Computed values

TASK on r²SCAN+rVV10 geometries run on shorted FeCAP made of (001)-oriented Pca21 Hf₀.₅Zr₀.₅O₂ and W(110) electrodes, 8 cation planes thick, ordered alloy, bcc W strained to fit the film, abrupt single-domain model, polarization counted from cubic fluorite, with 1 O added for each outermost cation at its top interface, polarized away from the top interface (remark: not checked against measurements) finished: top-interface CBO shift from the stoichiometric-interface value = 0.60 eV
rev-vdW-DF2 run on cluster of 5 Ru atoms on the bare (010) surface of α-MoO₃, lowest-lying isomer found, unreacted with the support (remark: the same calculation in r2SCAN+rVV10 missed its lab check; an atom lies within the surface; may include a change of the surface itself) finished: dissociation energy for loss of one atom as an isolated adatom = 0.67 eV
ωB97M-V//ωB97X-D3(BJ) run on gaseous SnCl(OEt), name: chloro(ethoxo)tin finished: GS spin multiplicity = 1
r²SCAN+rVV10 run on surface-fluorinated α-Al₂O₃(0001) having 15.3 bridge-bonded F/nm² and then taking up 0.7 HF/nm², reaction HF(g) → HF(surface, split or whole), 1.37 nm² surface cell (remark: not checked against measurements) finished: average ΔE of reaction over the coverage range from zero to the present coverage = -0.16 eV
transition-state theory on r²SCAN+rVV10 run on bare W(110), reaction Hf(MeCp)2Me(OMe) → Hf(MeCp)2(OMe)* + Me* (Hf(MeCp)2Me(OMe) = methoxo(methyl)bis(methylcyclopentadienyl)hafnium) at a full inhibitor layer of ethanol (bound by EtOH → C2H5O* + ½ H2; 6.7 per nm²), 1.48 nm² cell, gas at 10 Pa (remark: not checked against measurements; a product has no bond to the surface, and might desorb; an unconfirmed saddle; the inhibitors move aside, over an unknown barrier; with estimated vibrations) finished: log10 of the site-normalised net rate (s⁻¹) at 150 °C, parallel reactions not considered = -28.5, log10 of the site-normalised net rate (s⁻¹) at 250 °C, parallel reactions not considered = -24.0, log10 of the site-normalised net rate (s⁻¹) at 350 °C, parallel reactions not considered = -21.0
r²SCAN with HSE06 band edges run on zinc blende boron phosphide, Be substituting for B (Be_B), μi = μi(pure element) for every species (remark: not checked against measurements) finished: energy of defect formation with the Fermi level at the gap centre = 1.02 eV, favoured charge state with the Fermi energy at the middle of the band gap = -1 e
r²SCAN + T-matrix and Boltzmann transport run on zinc blende gallium arsenide, Na at an interstitial site (Naᵢ), 1×10²⁰ cm⁻³ of defects in the +1 charge state, neglecting phonon-carrier scattering (remark: this method missed its lab check on dopants that give free carriers; the defect's scattering is probably a little low) finished: reduction in lattice thermal conductivity at 300 K = 25 %, increase in thermal resistivity at 300 K = 7.9 m K/kW
HSE06 hybrid DFT run on β-silicon nitride, C–vacancy complex (C_Si–Vac_Si), charge 0, spin 1, about C1 symmetry, nucleus: C with 3 N at 1.28 to 1.43 Å, part of the defect, 3.46 Å from the atom with the most spin (remark: the ground state is unsure) finished: isotropic ¹³C hyperfine coupling constant = -1.12 MHz, ¹³C anisotropic hyperfine parameter b (A∥ = a + 2b) = 0.26 MHz, net spin within the atom's Voronoi cell = 0.000 electrons, p-orbital spin population in the atom's PAW sphere = -0.002 electrons
HSE06 + one-dimensional multiphonon theory run on CuAu-type As₂GaIn, Ga vacancy defect (Vac_Ga), μ_tot(q = -2) = 1 μB, μ_tot(q = -3) = 0 μB (remark: depends on where the coupling is taken; such values missed their lab check badly, and real capture can be far faster) finished: electron trapping cross-section at 300 K, direct multiphonon mechanism, trap charge -2 before capture = 2.9e-18 cm², electron trapping cross-section at 150 K, direct multiphonon mechanism, trap charge -2 before capture = 1.2e-18 cm², electron trapping cross-section at 450 K, direct multiphonon mechanism, trap charge -2 before capture = 3.6e-18 cm², electron trapping coefficient at 300 K via direct multiphonon emission, trap charge state -2 prior to capture = 1.7e-10 cm³/s, Ea of the electron capture cross section around 300 K, defect initially in charge state -2 = 0.02 eV
HSE06 hybrid DFT run on InGaZnO4 (P2/m), interstitial O, with its cations ordered, in its lowest form at each charge (remark: not checked against measurements) finished: minimum principal component of the elastic dipole tensor, charge state -2, Fermi level at the valence band maximum (positive for expansion) = -0.4 eV, intermediate principal double-force moment of the defect (elastic dipole, positive = expansive), charge -2, Fermi level at the top of the valence band = 11.3 eV, P1 in the -2 charge state for EF = Ev (elastic dipole principal values ordered P1 ≥ P2 ≥ P3, positive for dilatation of the crystal) = 16.1 eV
r²SCAN-D4//ωB97X-D3(BJ) run on gas-phase dissociative electron attachment e⁻ + HfEt(NMe2) → Hf(NMe2) + C2H5⁻ (remark: not checked against measurements; the spin-orbit correction may lower a closed shell slightly too much) finished: thermodynamic threshold energy at 0 K = 3.13 eV
LAK on r²SCAN geometries run on SnO₂ (P42/mnm) heavily doped with Nb to 1.7×10²¹ cm⁻³ (6.25% substitution of Sn), periodic charge-neutral doping, pristine r2SCAN lattice constants, SOC not included (remark: the same calculation in HSE06 missed its lab check; dopant states pin the Fermi level, so the carrier count is an estimate) finished: Fermi level position above the VBM = 2.730 eV, absorption-edge blueshift = 0.586 eV
PBEsol + dilute-defect thermodynamics with r²SCAN vibrations run on cubic rhodium aluminide (RhAl) (No. 221), Rh on the Al site (Rh_Al) (remark: not checked against measurements) finished: base-10 logarithm of the equilibrium number of defects per lattice site at 400 °C in the stoichiometric compound = -15.3, base-10 logarithm of the equilibrium number of defects per lattice site at 400 °C in off-stoichiometric material with 0.2 at.% excess aluminum = -27.3, base-10 logarithm of the equilibrium number of defects per lattice site at 400 °C in off-stoichiometric material with 0.2 at.% excess rhodium = -3.4
ωB97M-V/C-PCM//B3LYP-D4 run on OH⁻-mediated Si–Ge bond breaking with N(CH₃)₄⁺ participation in the SiGe model compound SiH₂(GeH₃)-GeH₃ in water, 3 additional explicit water molecules, 1 M preassociated etchant, associative pathway (remark: this method missed its lab check) finished: complexation free energy at 25 °C (reactant complex minus separated reactants) = 37.7 kJ mol⁻¹, free-energy difference at 25 °C (first intermediate, an adduct, minus separated reactants) = 6.5 kJ mol⁻¹, ΔG of the second intermediate vs. separated reactants (bond broken, new group bound to the center, 25 °C) = -1.2 kJ mol⁻¹, Gibbs free energy of TS3 (H transfer) relative to the separated reactants at 25 °C = 9.3 kJ mol⁻¹, Gibbs energy ΔG of the post-reactive complex relative to the reactants at infinite separation (25 °C) = -63.4 kJ mol⁻¹
r²SCAN on HSE06 geometries run on HfSiO4 (I41/amd), interstitial H, charge 0, spin 1/2, about C2 symmetry, nucleus: O with 1 Si at 1.64 Å and 2 Hf at 2.14 to 2.21 Å, 2.04 Å from the atom with the most spin, mean of 2 alike (remark: this charge is never the stable one; the sign means little, as η is near 1) finished: ¹⁷O quadrupole coupling constant = -2.66 MHz
PBEsol ΔSCF on r²SCAN+rVV10 geometries run on Ir(111) slab with a p(2×2) array of O adatoms in threefold fcc positions (¼ monolayer), Xe atom (bonded to Ir of the surface) of reacted XeF2 (split into Xe (on Ir) and 2 × F (on Ir)), surface concentration Γ = 0.98 nm⁻² (remark: its lab check passed, but had no case like this; other products may be lower) finished: binding energy Eb of the xenon 3d5/2 level with respect to the Fermi energy after calibration to one experimental line = 669.29 eV
ωB97M(2) with measured sublimation enthalpies run on the reaction 1/2 [Ta(CH3O)5]2(g) + 5 Al(C2H5)3(g) → Ta(s) + 5 Al(C2H5)2(CH3O)(g) + 5/2 C2H4(g) + 5/2 C2H6(g) (remark: the same calculation in ωB97M-V missed its lab check) finished: reaction enthalpy at 298 K = 0.83 eV
HISS run on amorphous indium zinc oxide (In:Zn = 5:1 in atomic ratio) with interstitial hydrogen, sample #1 (174 atoms), Fermi level at the CBM, relative to ½H₂ (remark: a learned potential made the glass; not checked against measurements; includes a lasting rearrangement of the glass) finished: minimum E_form over sites (q = -1, hydroxyl next to 2 trapped electrons) = -0.06 eV
rev-vdW-DF2//r²SCAN+rVV10 run on Ge(111) with one Cl on each top Ge atom, etch step (*Ge)2GeCl2 → the surface without it + GeCl2(g) (GeCl2 leaving; once the site has reacted with 1 HCl), 1.25 nm² surface cell (remark: r2SCAN+rVV10 missed its lab check on desorption; includes the strain of a crowded layer) finished: reaction energy with the separated products as the final state = 0.51 eV, E_des of the gaseous product = 0.43 eV
HSE06 hybrid DFT run on 4H-silicon carbide, Si–vacancy complex (Si_C–Vac_C), 4H polytype, charge +1, spin 1/2, on the quasi-cubic site of C and the quasi-cubic site of C, about C1 symmetry, nucleus: Si with 2 C at 1.89 Å and 2 Si at 2.20 to 2.56 Å, 3.2 Å from the atom with the most spin (remark: the isotropic part lacks core polarization) finished: A_iso(²⁹Si) = -189 MHz, anisotropic ²⁹Si hyperfine constant b (A∥ = a + 2b) = -10.6 MHz
ωB97M-V//ωB97X-D3(BJ) run on electron-impact production of I⁺ from gaseous LuI with neutral Lu and 2 free electrons in the final state (remark: not checked against measurements; includes a large, rough spin-orbit shift; an atom's spin-orbit lowering may be too small) finished: thermodynamic threshold energy at 0 K = 14.25 eV
ωB97M-V/C-PCM//B3LYP-D4 run on reaction SiHF₂-SiH₃ + H2O (Si-Si cleavage, aqueous, Si cluster model), neat H₂O, associative path, 3 added explicit H₂O (remark: this method missed its lab check) finished: Gibbs energy of activation at 25 °C taken as the largest increase from the reactants or any preceding minimum = 97.3 kJ mol⁻¹, decadic logarithm of the Eyring–Polanyi rate per bond in s⁻¹ at 25 °C in neat water = -4.2
r²SCAN on r²SCAN+rVV10 geometries run on gaseous acetylacetone (enol) (Hacac), C atom (bonded to O and 2 C; C-O 1.31 Å, C-C 1.38 to 1.49 Å), isolated molecule finished: atoms-in-molecules (AIM) charge on C in the ground state = 0.53 e, net Bader charge of the core-ionized carbon atom, core-hole charge included = -0.48 e
r²SCAN+rVV10 run on amorphous SiO2 with 4.1 OH per nm², reaction [C11H19O2]* + MoCl5 → Cl* + [C11H19O2]MoCl4* at a full inhibitor layer of 2,2,6,6-tetramethyl-3,5-heptanedione (enol) (bound by Hthd + OH* → C11H19O2* + H2O; 1.4 per nm²), less one molecule per cell,, 1.45 nm² cell (remark: not checked against measurements; from a constrained structure, not a true saddle; one patch of a glass that a learned potential made; the slab has a lower form) finished: transition-state energy relative to the separated reactants = 2.93 eV, Ea from the adsorbed state = 4.19 eV
RPBE run on trigonal Al₃Cu₂ (No. 164), Cu self-interstitial (Cuᵢ) (remark: the same calculation in r2SCAN missed its lab check on diffusion in compounds; a lower path may exist) finished: activation energy for migration along [001] = 1.42 eV, activation energy for diffusion along c (formation + migration), stoichiometric crystal at 300 °C = 1.76 eV
r²SCAN + transition-state theory with r²SCAN vibrations run on Al adatom on fcc Al(210), bulk-terminated surface (remark: this method missed its lab check; this ideal face wouldn't be stable in equilibrium) finished: log10 D_defect (cm²/s) at 300 °C, ∥ [001] = -7.3
r²SCAN+rVV10//rev-vdW-DF2 run on *SiHN(C(CH₃)(NCH₃))(CH₃) → *Me-amd + *SiH over Rh(111), Me-amd: N,N'-dimethylacetamidinate (remark: not checked against measurements; the slab's lower magnetic state isn't used) finished: reaction energy relative to isolated adsorbed species, without coadsorbate interactions = -0.12 eV
harmonic transition-state theory on rev-vdW-DF2 run on *SiH₂ → *SiH + *H over Ru(10-15) (remark: this method missed its lab check on barriers) finished: log10(kf/s⁻¹) at 200 °C = 12.3, log10(kf/s⁻¹) at 300 °C = 12.5, log10(kf/s⁻¹) at 400 °C = 12.6, 300 °C reverse rate constant per site at unit coverages, log10(k/s⁻¹) = 4.4
harmonic transition-state theory on optB88-vdW//rev-vdW-DF2 run on Ni(CO)₂* → Ni(CO)* + CO* on the Ni/Si-terminated NiSi(010) surface (b < a < c) (remark: the same calculation in rev-vdW-DF2 missed its lab check on barriers) finished: log10(kf/s⁻¹) at 200 °C = 12.2, log10(kf/s⁻¹) at 300 °C = 12.3, log10(kf/s⁻¹) at 400 °C = 12.3, 300 °C reverse rate constant per site at unit coverages, log10(k/s⁻¹) = 9.6
rev-vdW-DF2 run on *SiH₂Cl → *SiH₂ + *Cl over Mo(110) (remark: not checked against measurements) finished: reaction energy relative to isolated adsorbed species, without coadsorbate interactions = -0.98 eV
r²SCAN+rVV10 run on 4-layer stack of H-MoTe2 in AbA BcB CbC BcB stacking, atomic planes listed from the bottom, A/B/C for anions and a/b/c for cations (remark: not checked against measurements) finished: computed band gap = 1.0 eV
HSE06 hybrid DFT run on diamond cubic Si (Fd-3m), interstitial Ti, charge +2, spin 1, about C3v symmetry, nucleus: Si with 4 Si at 2.34 to 2.42 Å and 1 Ti at 2.51 Å, 2.51 Å from the atom with the most spin (remark: the isotropic part lacks core polarization) finished: A_iso(²⁹Si) = 4.67 MHz, anisotropic ²⁹Si hyperfine constant b (A∥ = a + 2b) = 0.44 MHz